Calculated properties

compound; case; method; remark; migration barrier of the Pt_Cu–V_Cu complex in the [-101] direction [eV]; migration barrier of the Pt_Cu–V_Cu complex in the [1-21] direction [eV]
Pt interface diffusion at the Cu(111) ∥ β-Si3N4(0001) CSL interface; coincidence-site match of 9:1 surface cells, θ = 0°, Si3N4 strain -0.3%, -0.3%; DFT (PBEsol); "the same calculation in r2SCAN missed its lab check; an idealized interface"; 1.33; 1.33